Simulation summary

Q: What does MACE-MPA-0 (machine-learned potential) give for a neutral S-on-Mo antisite in NbMo2TaS8 [P-6m2] (36-atom cell, from the pure elements) (remark: doubtful: it includes the strain energy of another functional's geometry)?
A: The formation energy E_f is 5.02 eV.